1. an uncharged 180° domain wall in an SnS-type monolayer of Pb2STe (Pb and S above, Pb and Te below), started on a row with a lower metal, two walls per 10 cells: r2SCAN+rVV10 (remark: not checked against measurements; the wall may be at a saddle, and functionals differ widely) σDW (negative if stripe domains are more stable) 19.80 meV/Å, wall width from the steepest gradient between rows 4.9 angstrom, ratio of the peak polar displacement between domain walls to that of the monodomain layer 0.99
2. electrically neutral 180° domain boundary in a monolayer of TiOBr2 in the NbOI2 structure type, started between two chains, two walls per 4 cells: r2SCAN+rVV10 (remark: not checked against measurements; the wall may be at a saddle, and functionals differ widely) σDW (negative if stripe domains are more stable) 0.08 meV/Å, wall width from the steepest gradient between rows 3.6 angstrom, ratio of the peak polar displacement between domain walls to that of the monodomain layer 1
3. uncharged 180° domain wall in the SnS-prototype SnGeSe2 monolayer with germanium and selenium above and tin and selenium below, inter-row starting position, two domain walls per 6 cells: DFT (LDA) (remark: not checked against measurements; the wall may be at a saddle, and functionals differ widely) σDW (negative if stripe domains are more stable) 25.81 meV/Å, ratio of the peak polar displacement between domain walls to that of the monodomain layer 0.89
4. electrically neutral 180° domain boundary in a monolayer of GeSe in the SnS structure type, at +4% strain along the armchair axis with the other axis held, started on a row with an upper metal, two walls per 6 cells: DFT-PBEsol (remark: not checked against measurements; the wall may be at a saddle, and functionals differ widely) σDW (negative if stripe domains are more stable) 58.74 meV/Å, ratio of the peak polar displacement between domain walls to that of the monodomain layer 0.86